Simulation summary

## chalcopyrite AgInSe2 (I-42d), (110) surface, 4.4 Å film
PBEsol+D3(BJ) results
remark: doubtful: it includes the strain energy of another functional's geometry
surface energy: 0.5 J/m²

## orthorhombic SrHfO3(100) slab (Pnma, no. 62), 11.6-Å-thick slab
DFT-PBEsol results
surface energy: 1.3 J/m²

## monoclinic Nb2W2Mo(100) slab (C2/m, no. 12), 6.6-Å-thick slab
PET-MAD-S 1.6 (machine-learned potential) results
surface energy: 3.5 J/m²

## hcp Ni(0001) slab (P63/mmc, no. 194), 6.0-Å-thick slab
PET-OMat-S (machine-learned potential) results
surface energy: 2.0 J/m²
lab value: Ni (Fm-3m): mean surface energy = 1.94 J/m² (at melting point, in vacuum, zero creep)

## β-Ag2Te(001) slab, 15.2-Å-thick slab
DFT-r2SCAN results
surface energy: 0.4 J/m²

## cubic NbSeBr(001) slab (F-43m, no. 216), 10.3-Å-thick slab
DFT-PBEsol results
surface energy: 0.2 J/m²

## cuprite (Cu2O), (111) slab, 4.9-Å-thick slab
WC results
remark: doubtful: it includes the strain energy of another functional's geometry
surface energy: 1.3 J/m²

## trigonal Sc2InN3(10-10) slab (P-3m1, no. 164), 11.1-Å-thick slab
SCAN results
remark: doubtful: it includes the strain energy of another functional's geometry
surface energy: 3.1 J/m²

## delta′-LiAl3(111) slab, 7.0-Å-thick slab
PBE+D3 results
remark: doubtful: it includes the strain energy of another functional's geometry
surface energy: 1.1 J/m²

## O3-LiMoO2(11-20) slab, 8.3-Å-thick slab
LDA (VWN) results
remark: doubtful: it includes the strain energy of another functional's geometry
surface energy: 2.1 J/m²

## Au2PbP2 (Cmcm), (110) surface, 6.4 Å film
DFT-PBE results
surface energy: 0.4 J/m²

## orthorhombic ordered Ta0.5Nb0.5Sb(010) slab (Imm2, no. 44), 5.6-Å-thick slab
PET-OMAD-S (machine-learned potential) results
surface energy: 1.8 J/m²